First-principles data

DD-r²SCANH with spin-orbit coupling gives O2ScTl (Pmmn, no. 59) a calculated band gap of 1.14 eV.

DFT-HSE06 predicts that CuKTe3Zr (Cmcm, no. 63) has a calculated band gap of 0.18 eV.

r²SCAN+rVV10 gives GaLaSn (P3m1, no. 156) a volume of 26.7 Å³ per atom.

DFT-r2SCAN gives BNiTa4 (P4/nbm, no. 125) a volume of 14.6 Å³ per atom.